Computed values

PBEsol+D4 gives BaLaNO (space group R3m) (+0.5% biaxial strain in the (10-10) plane) an energy relative to the unstrained structure of -0.239 meV per atom and an average in-plane stress (σxx + σyy)/2 (tensile > 0) of 0.257 GPa.